OH-terminated α-cristobalite SiO2(101) with 4.9 single Si-OH groups per nm², band of the O-H stretch of weakly hydrogen-bonded OH bonded to Si (one mode per cell) at the reacting site after the step O-H* + SiH3(NiPr2) → O-SiH3* + HNiPr2, A_cell = 1.6 nm²; PBEsol (remark: such values missed their lab check in r2SCAN+rVV10; the product may have lower forms); harmonic wavenumber 3588 cm-1
otherwise H-covered Si(110), band of the antisymmetric deformation of GeH3 bonded to Ge (2 modes per cell) at the reacting site before the step GeH3* → GeH* + H2(g) (at two bonded surface atoms (Ge-GeH3 and Ge-H)), 1.3 nm² cell; rev-vdW-DF2; harmonic wavenumber (intensity-weighted mean) 845 cm-1
β-Si3N4(0001) with 6.0 NH2 and 6.0 NH per nm², band of the antisymmetric N-C stretch of CH3 bonded to N (mixed with the skeletal bend at Si bonded to two C and two N; rock of CH3 bonded to N; one mode per cell) at the reacting site after the step N-H* + SiMe3(NMe2) → N-SiMe2(NMe2)* + CH4, 1.5 nm² cell; r²SCAN+rVV10 (remark: such values missed their lab check in r2SCAN+rVV10; the product may have lower forms); harmonic wavenumber 1185 cm-1; harmonic wavenumber with D in place of H 1176 cm-1